trigonal ordered W0.5Mo0.5S1.5Se0.5 (P3m1, No. 156), (0001)-plane biaxial strain: -0.5% by PBE+D3(BJ) → strain energy Es 0.761 meV/atom, average in-plane stress (tensile positive) -1.388 GPa
monoclinic ordered AlP0.25As0.5Sb0.25 (Pm, No. 6), ε_[001] = +1.6%, uniaxial by LDA → strain energy Es 1.957 meV/atom, applied uniaxial stress (σ > 0 for tension) 1.687 GPa
tetragonal KLaAu4O8 (I-4, No. 82), (001)-plane biaxial strain: -1% by PBEsol → strain energy Es 1.449 meV/atom, average in-plane stress (tensile positive) -1.456 GPa
Sc7InN8 (R-3m), +3.38% shear strain between [0001] and [1-100] by PBE → strain energy Es 5.132 meV/atom, shear stress τ 4.161 GPa
ZnBi (Pbca), +4.5% biaxial strain in the (001) plane by PET-MAD-S 1.6 (machine-learned potential) → strain energy Es 22.65 meV/atom, average in-plane stress (tensile positive) 2.828 GPa
K2NiF4-type Rb2MnF4, (001)-plane biaxial strain: +1.5%, cell clamped out of plane by PET-OMat-S (machine-learned potential) → strain energy Es 2.277 meV/atom, average in-plane stress (tensile positive) 1.253 GPa
cubic BeO (F-43m, No. 216), (111)-plane biaxial strain: +1.6% by r2SCAN → strain energy Es 5.618 meV/atom, average in-plane stress (tensile positive) 8.483 GPa
Ag5In4Sn (Cm), -1% biaxial strain in the (010) plane by PET-MAD-S 1.6 (machine-learned potential) → strain energy Es 0.760 meV/atom, average in-plane stress (tensile positive) -0.562 GPa
CrWN2 (P-3m1), -1% uniaxial strain along [0001] by SevenNet-l3i5 (machine-learned potential) → strain energy Es 2.648 meV/atom, applied uniaxial stress (σ > 0 for tension) -8.991 GPa
HfPtSe2Te2, ultrathin sheet, isotropic in-plane strain of -0.75% by LDA → strain energy Es 1.220 meV/atom, avg. in-plane σ2D (tension > 0) -0.522 N/m
Ta2Nb4C3 (P-3m1), +1.5% uniaxial strain along [1-100] by rev-vdW-DF2 → strain energy Es 3.072 meV/atom, applied uniaxial stress (σ > 0 for tension) 4.494 GPa
cubic ordered Mo0.25W0.75 (Fm-3m, No. 225), (001)-plane biaxial strain: +2% by EAM (force field) → strain energy Es 20.92 meV/atom, average in-plane stress (tensile positive) 10.28 GPa
cubic Mg4ReN4 (P-43m, No. 215), (001)-plane biaxial strain: -3% by MACE-MPA-0 (machine-learned potential) → strain energy Es 16.94 meV/atom, average in-plane stress (tensile positive) -7.571 GPa
rhombohedral SrTiNi2Bi2 (R3m, No. 160), (0001)-plane biaxial strain: +0.8% by MACE-MPA-0 (machine-learned potential) → strain energy Es 1.080 meV/atom, average in-plane stress (tensile positive) 0.922 GPa
tetragonal NbP (I4_1md, No. 109), (100)-plane biaxial strain: -2.4%, cell clamped out of plane by LDA → strain energy Es 27.17 meV/atom, average in-plane stress (tensile positive) -12.43 GPa
cuprite (Cu2O), (111)-plane biaxial strain: +3%, cell clamped out of plane by PBE0 (remark: doubtful: it includes the strain energy of another functional's geometry) → strain energy Es 18.79 meV/atom